Simulation summary

NbGaAl₂ in I-4m2, (101) surface plane / DFT (r2SCAN) / surface energy σ 1.93 J/m^2
Pt2Sc2O7 in Fd-3m, (110) surface / DFT (r2SCAN) / surface energy σ 1.78 J/m^2
half-Heusler ZrIrAs, (331) surface plane / DFT (r2SCAN) (remark: may be polar) / surface energy σ 1.90 J/m^2
K₃LuF₆ in Ia-3, (110) surface plane / DFT (r2SCAN) / surface energy σ 0.40 J/m^2
ZnBe₂S₃ in Cmc2₁, (100) surface plane / r2SCAN+rVV10 / surface energy σ 0.72 J/m^2
CsAcTh₂Te₄ in R-3m, (0001) surface plane / DFT (r2SCAN) / surface energy σ 0.31 J/m^2
HfZrRu₄Si₂ in P4/mmm, (113) surface plane / DFT (r2SCAN) / surface energy σ 2.49 J/m^2
Ce₂TaC₂ in Immm, (011) surface plane / DFT (r2SCAN) / surface energy σ 1.16 J/m^2
BaSr₃Hf₂O₇S in Cmmm, (110) surface plane / DFT (r2SCAN) / surface energy σ 1.05 J/m^2
CdP₂O₆N₂H₆ in P2₁, (40-1) surface plane / r2SCAN+D4 / surface energy σ 0.67 J/m^2
GdHg₁₁PSe₄S₇ in Pc, (001) surface plane / r2SCAN+rVV10 / surface energy σ 0.41 J/m^2
Mg₉Hg₈Br₁₈ in P-3m1, (10-12) surface plane / DFT (r2SCAN) / surface energy σ 0.10 J/m^2
Zr₂Mn₂FeAl in Cmcm, (110) surface plane / DFT (r2SCAN) / surface energy σ 2.00 J/m^2
Mg3Ti2C in P63/mmc, (0001) surface / DFT (r2SCAN) / surface energy σ 0.88 J/m^2
OsPt₂ in Immm, (010) surface plane / DFT (r2SCAN) / surface energy σ 2.14 J/m^2
GaNb₃O₉ in Pmc2₁, (110) surface plane / DFT (r2SCAN) / surface energy σ 0.89 J/m^2